formula  space group  case  theory  remark  result
arsenic  Cmce, orthorhombic  at 1 GPa  PBE+D3(BJ)  -  density of states within about 0.2 eV of the Fermi level 0.100 states/eV per atom
HfNbN2  P4/mmm  on the lattice of HfZrN2  GGA-PBEsol  -  density of states within about 0.2 eV of the Fermi level 0.458 states/eV per atom; shear modulus (Hill average) 137.3 GPa; Young's modulus (Hill average) 345.8 GPa; elastic constant C11 415.2 GPa; elastic constant C12 202.6 GPa; elastic constant C13 102.2 GPa
B2 PdMn  -  -  r²SCAN  not the ground state  density of states within about 0.2 eV of the Fermi level 0.464 states/eV per atom; mean Fermi velocity 7.273 10⁵ m/s; spin polarisation near the Fermi level -35.49 %; elastic constant C11 110.0 GPa; elastic constant C12 155.0 GPa; elastic constant C44 79.73 GPa
ordered Ga0.5In0.5As0.5Sb0.5  R3m, rhombohedral  -  GGA-PBE  -  density of states within about 0.2 eV of the Fermi level 0.116 states/eV per atom